DFT results

C14H4Cl2N2O6 [P21/c, No. 14]
functional: r2SCAN+rVV10
per-atom electron population of the occupied N(2p) states: 1.9
mean energy of the filled nitrogen 2p states measured from the valence band edge: -7.74 eV
per-atom electron population of the occupied Cl(3p) states: 5.0
mean energy of the filled chlorine 3p states measured from the valence band edge: -2.55 eV

Cr2 Pd9 Sn1 [P4/mmm, No. 123]
functional: r²SCAN
unsigned on-site spin magnetic moment (Cr, w/ SOC): 3.41 μB